crystal & symmetry & system & theory & remark & principal ²³Na hyperfine value (smallest in size) [MHz] & principal ²³Na hyperfine value (middle in size) [MHz] & principal ²³Na hyperfine value (largest in size) [MHz] \\
\hline
wurtzite ZnO & P63mc & Cu on Zn's site next to Na on Zn's site, charge -1, spin 1/2, about Cs symmetry, nucleus: Na with 4 O at 2.18 to 2.22 Å, part of the defect, 3.11 Å from the atom with the most spin & HSE06 hybrid DFT & the isotropic part lacks core polarization & 0.43 & -0.71 & -1.51 \\